Computed values

Compound; Symmetry; System; Theory; Remark; Result; experiment
Al2SiO5; Cmcm; on the lattice of Al2TiO5; PBEsol; -; "hole effective mass (harmonic mean over directions) 1.979 m0; Voigt–Reuss–Hill shear modulus 59.55 GPa; Hill-averaged Young's modulus 158.1 GPa; ν_H 0.327; longitudinal sound velocity v_l (polycrystalline) 8.369 km s⁻¹"; "unstrained Al2SiO5 (andalusite, Pnnm): longitudinal speed of sound = 9.763 km/s (single crystal, Voigt average from single-crystal constants, Brillouin scattering); unstrained Al2SiO5 (sillimanite, Pnma): shear modulus = 91.5 GPa (298 K, Voigt-Reuss-Hill average), Young's modulus = 236 GPa (single crystal, isotropic average), Poisson's ratio = 0.271 (single crystal, 298 K, Hill average from single-crystal elastic constants, Brillouin scattering)"
ZrSn2PtSe8; P2/m; -; BEEF-vdW; doubtful; hole effective mass (harmonic mean over directions) 0.542 m0; -